With DFT-r2SCAN, we obtain for RuTi$_3$ (Fm$\bar{3}$m) (at 10 GPa) an a-axis lattice constant of 6.198 Å, a D$_{calc}$ of 6.827 g/cm3, a mean nearest-neighbour distance of 2.684 Å, a minimum first-shell coordination distance d$_{min}$ of Ti of 2.684 Å, a longest Ti bond length in the first coordination shell of 2.684 Å and a ΔV/V of -5.628 %.